Computed values

HfZrO4 in P21, Ga_Zr by hybrid DFT (HSE06) (remark: further charges may be stable) -> transition level above valence band (+1/-1) 1.21 eV, transition level below conduction band (+1/-1) 4.52 eV